Simulation summary

| Crystal | System | Method | Remark | Quadrupole coupling C_Q of ¹⁷O [MHz] |
|---|---|---|---|---|
| amorphous InGaZnO₄ | O atom (bonded to 2 Ga and 1 Zn; 3.49 Å from the defect) at an O vacancy (charge +2; the missing O was bonded to 1 Ga and 2 Zn; nearest metals Zn at 2.0 Å, Zn at 2.0 Å, Ga at 2.6 Å, Ga at 2.9 Å and In at 3.7 Å) | HSE06 on r2SCAN geometries | such values missed their lab check; a learned potential made the glass; includes a lasting rearrangement of the glass | 4.77 |